When delta-germanium(IV) sulfide (I4_1/acd, No. 142) is calculated with HSE, the calculated E_g is 3.36 eV. In experiments on GeS2 (amorphous, glass), the optical gap is 3.2 eV (approximate).

When Mg2Pd4AuSb (R-3m, No. 166) is calculated with HSE, the calculated E_g is 0.00 eV.

When TlCeSe2 (R-3m, No. 166) is calculated with r²SCAN+rVV10, the calculated E_g is 0.94 eV.

We ran r²SCAN on Ni2RhPdGe2 (P4mm, No. 99) and found that its calculated E_g is 0.00 eV.

We ran HSE on Bi2CdGeO6 (Pbcn) and found that its calculated E_g is 3.16 eV.

We ran HSE on CdF2·2H2O (C2/m) and found that its calculated E_g is 5.90 eV.

We ran HSE on MnThBr6 (P-31m, No. 162) and found that its calculated E_g is 3.90 eV.

When CuRhSnSe4 (Imma, No. 74) is calculated with HSE, the calculated E_g is 0.78 eV.

We ran r²SCAN on Sc2HfAl3 (Imma, No. 74) and found that its calculated E_g is 0.00 eV.

When Li2MnSnBr6 (R3, No. 146) is calculated with r²SCAN+U+rVV10, the calculated E_g is 3.23 eV.

When Mg3Rh2Au (Cmmm) is calculated with r²SCAN, the calculated E_g is 0.00 eV.

We ran HSE on C15H11ClO (P-1, No. 2) and found that its calculated E_g is 3.01 eV.